fluorite IrO2 (Fm-3m) by PBEsol (remark: doubtful) → mean nearest-neighbour distance 2.124 Å, lattice constant a 4.904 Å, Ir-site bond length averaged over the 8 nearest neighbours 2.124 Å
Mg2Sn (magnesium stannide) (P6_3/mmc), at the lattice parameters of Ti2Sn by PBEsol → mean nearest-neighbour distance 2.734 Å, average distance from the Mg site to its first coordination shell 2.964 Å
ordered GaP0.5As0.5 (R-3m), at the lattice parameters of Al2PAs by PBEsol → mean nearest-neighbour distance 2.543 Å, Ga-site bond length averaged over the 6 nearest neighbours 2.575 Å
CH (P-3m1), +1.5% shear strain between [11-20] and [1-100] by PBE+D3(BJ) → mean nearest-neighbour distance 1.109 Å, minimum distance from C to its nearest neighbors 1.109 Å, longest C bond length in the first coordination shell 1.109 Å
BiTeI (bismuth telluroiodide), 2D sheet, in-plane strain: -1%, biaxial by PBEsol → mean nearest-neighbour distance 3.088 Å, separation of the outermost nuclei along the surface normal 3.805 Å, minimum distance from Te to its nearest neighbors 3.018 Å, longest Te bond length in the first coordination shell 3.018 Å
Mo2SSe2Te (P3m1), applied [11-20]–[0001] shear of +4.5% by PBE+D3(BJ) → mean nearest-neighbour distance 2.519 Å, minimum distance from Te to its nearest neighbors 2.693 Å, longest Te bond length in the first coordination shell 2.701 Å
V2Ti2Ta3C7 (R-3m), +1.5% biaxial strain parallel to (11-20), zero out-of-plane strain by PBEsol → mean nearest-neighbour distance 2.162 Å, minimum distance from C to its nearest neighbors 2.118 Å, longest C bond length in the first coordination shell 2.221 Å
trigonal Cr2NaK3O8, +2% biaxial strain parallel to (10-10), zero out-of-plane strain by PBEsol → mean nearest-neighbour distance 1.928 Å, minimum distance from Cr to its nearest neighbors 1.630 Å, longest Cr bond length in the first coordination shell 1.657 Å
Cd3MgS3Se (R3m), at the lattice parameters of MgZn3S3Se by PBE → mean nearest-neighbour distance 2.396 Å, Cd-site bond length averaged over the 4 nearest neighbours 2.451 Å
rutile WO2 (P42/mnm) by PBEsol → mean nearest-neighbour distance 1.970 Å, lattice constant c 2.678 Å
TiHfPb2O6 (P4mm), +1.6% biaxial strain parallel to (110), zero out-of-plane strain by PBEsol → mean nearest-neighbour distance 2.049 Å, minimum distance from Pb to its nearest neighbors 2.527 Å, longest Pb bond length in the first coordination shell 2.898 Å
cinnabar-type mercury selenide, +2.25% biaxial strain parallel to (0001), zero out-of-plane strain by PBE+D3(BJ) → mean nearest-neighbour distance 2.544 Å, minimum distance from Hg to its nearest neighbors 2.544 Å, longest Hg bond length in the first coordination shell 2.544 Å
Ga4Te2SeS, 2D sheet by PBE → mean nearest-neighbour distance 2.510 Å, separation of the outermost nuclei along the surface normal 4.945 Å, lattice constant a 3.943 Å, cell parameter along the b axis 6.822 Å, Ga-site bond length averaged over the 4 nearest neighbours 2.547 Å
NbWS4 (P-6m2), +1% biaxial strain parallel to (0001), zero out-of-plane strain by PBE+D3(BJ) → mean nearest-neighbour distance 2.442 Å, minimum distance from Nb to its nearest neighbors 2.456 Å, longest Nb bond length in the first coordination shell 2.456 Å
Na4SSe (Amm2), on the lattice of Ag4SSe by PBE → mean nearest-neighbour distance 2.784 Å, average distance from the Na site to its first coordination shell 2.955 Å
TlPbI3 (Pm-3m), on the lattice of CsPbI3 by PBE → mean nearest-neighbour distance 3.469 Å, Tl-site bond length averaged over the 12 nearest neighbours 4.531 Å
GaIn3TeSe3 (P3m1), applied [11-20]–[1-100] shear of +0.75% by PBE+D3(BJ) → mean nearest-neighbour distance 2.648 Å, minimum distance from Te to its nearest neighbors 2.798 Å, longest Te bond length in the first coordination shell 2.799 Å
PtSSe, 2D sheet, in-plane strain: +1%, biaxial by PBE → mean nearest-neighbour distance 2.448 Å, separation of the outermost nuclei along the surface normal 2.592 Å, minimum distance from Pt to its nearest neighbors 2.413 Å, longest Pt bond length in the first coordination shell 2.530 Å
MgPdF4 (Cmmm), on the lattice of MgNiF4 by PBE → mean nearest-neighbour distance 1.953 Å, Pd-site bond length averaged over the 6 nearest neighbours 2.109 Å
TiSSe (R3m), at the lattice parameters of MoSSe by PBE+D3(BJ) → mean nearest-neighbour distance 2.429 Å, Ti-site bond length averaged over the 6 nearest neighbours 2.457 Å
Al7Cu2Ru5 (P4/mmm), +2.4% biaxial strain parallel to (001), zero out-of-plane strain by r2SCAN → mean nearest-neighbour distance 2.593 Å, minimum distance from Ru to its nearest neighbors 2.539 Å, longest Ru bond length in the first coordination shell 3.094 Å
NbTaLiRbO6 (R3), at the lattice parameters of KLiTaNbO6 by PBEsol → mean nearest-neighbour distance 1.996 Å, Rb-site bond length averaged over the 12 nearest neighbours 2.807 Å
Cu4ScY3 (Im-3m), +3% biaxial strain parallel to (001), zero out-of-plane strain by PBE → mean nearest-neighbour distance 3.030 Å, minimum distance from Y to its nearest neighbors 3.030 Å, longest Y bond length in the first coordination shell 3.030 Å
FeOCl (iron oxychloride), 2D sheet by PBEsol (remark: not the ground state) → mean nearest-neighbour distance 2.037 Å, separation of the outermost nuclei along the surface normal 5.098 Å, lattice constant a 3.216 Å, cell parameter along the b axis 3.723 Å, Fe-site bond length averaged over the 4 nearest neighbours 2.013 Å